compound; space group; system; theory; remark; maximum local spin moment [Bohr magnetons]
MnGa2O4; C2/m; (110) surface, 5.7 Å film; DFT-HSE06; not the ground state; 4.286
GdMnGe2O7; Cmme; -; DFT-PBEsol; -; 6.886
Na2AcYS4; #10; phosphorus atom occupying a sulfur lattice site (P_{S}) (next to 2 Ac, 3 Na and 1 Y), sublattice concentration 1/16; vdW-DF2; doubtful: differences from other cells or methods may come from unequal k-meshes, smearings or other settings; 0.309
Ba3HfTiMnO9; #156; -; DFT-r2SCAN; -; 2.623